formula	space group	theory	result
Al5O7(OH)	P63mc	DFT (r2SCAN)	mean Bader basin volume (Al) 3.2 Å³; mean Bader basin volume (O) 12.6 Å³; mean Bader basin volume (H) 1.4 Å³
OsGd2LiO6	P21/c, No. 14	DFT (r2SCAN)	Curie Weiss temperature -58 K
V2Y2Si2C	C2/m, No. 12	DFT (r2SCAN)	elastic constant (C46) 8.3 GPa
Ag4Sn	I4/m	DFT (r2SCAN)	states at the Fermi level per eV per atom of its element (Ag 4d) 0.045; states at the Fermi level per eV per atom of its element (Sn 5s) 0.056; states at the Fermi level per eV per atom of its element (Sn 5p) 0.57
RuFrF6	R-3m, No. 166	DFT (r2SCAN)	distance to the next conduction band of its spin 0.00 eV; distance to the next valence band of its spin 0.00 eV
Ca4O3F2	C2/m, No. 12	r²SCAN shifted to the HSE06 gap	refractive index at long wavelengths 1.66; electronic permittivity 2.77; refractive index at 589 nm 1.68; birefringence at long wavelengths 0.026; birefringence at 589 nm 0.027; Abbe number 45
Ti8ON3	C2/m, No. 12	DFT (r2SCAN)	unscreened plasma energy of free electrons 3.25 eV; least unscreened plasma energy over polarisations 2.87 eV; sunlight absorbed by an opaque piece 48 %; daylight through a 10 nm film 25 %; mean interband ε2 from 800 to 2500 nm 24
Fe2YP2	I4/mmm, No. 139	DFT (r2SCAN)	interband ε2 (3 eV) 9.7; interband ε2 (5 eV) 11
Mg2Zn2Ga	Immm	DFT (r2SCAN)	field gradient Vzz (Mg) 0.21 ×10²¹ V/m²; field gradient's asymmetry (Mg) 0.08; quadrupole coupling size (Mg) 0.992 MHz; highest NQR line (Mg) 0.297 MHz; field gradient Vzz (Zn) 2.62 ×10²¹ V/m²; field gradient's asymmetry (Zn) 0.15
Cs2Ho2PuSe6	C2/m	r²SCAN+rVV10	formation energy -1.9 eV per atom
VNbF6	P-1, No. 2	r²SCAN+U	elastic constant (C45) -1.8 GPa; elastic constant (C46) -1.8 GPa; elastic constant (C56) -23.7 GPa
Y5Al2Sb2	Cmce	r²SCAN+rVV10	net spin moment (with spin-orbit coupling) 0.86 μB per formula unit